Computed values

SevenNet-l3i5 (machine-learned potential) run on TiPbBa2O6 (space group Fm-3m) finished: polycrystalline shear modulus in the Voigt-Reuss-Hill approximation = 76.77 GPa, modulus of elasticity (Hill average) = 194.1 GPa, elastic stiffness constant C11 = 235.7 GPa, elastic stiffness constant C12 = 88.07 GPa, elastic stiffness constant C44 = 78.80 GPa, Poisson's ratio (Hill) = 0.264